Formula & Symmetry & Case & Functional & Result \\
\hline
TiSnSe₄ & P3̄m1 & (0001) biaxial strain, ε∥ = +1% & DFT-LDA & density of electronic states g(E) within roughly 0.4 eV on either side of the Fermi level 0.304 states/eV per atom \\
Ti₃HfCN₃ & P4/mmm & - & DFT (PBE) & density of electronic states g(E) within roughly 0.4 eV on either side of the Fermi level 0.394 states/eV per atom \\
germanium disulfide-II & - & - & HSE06 hybrid DFT & calculated Eg^dir 3.788 eV \\
1T-TiSe2 & P-3m1 & sheet, 2 layers & PBE+D3(BJ) & E_vac − EF 5.4 eV \\